First-principles data

Formula	System	Functional	Result
HfF6²⁻ (aq)	singlet state, octahedral geometry	B3LYP-D4/C-PCM with no outer waters	bond distance between Hf and F 2.032 Å
aqueous [HfF2(H2O)6]²⁺	dodecahedral, singlet	B3LYP-D4/C-PCM with no outer waters	bond distance between Hf and F 1.975 Å; shortest Hf–OH2 bond length 2.260 Å; longest Hf–O(aqua) distance 2.334 Å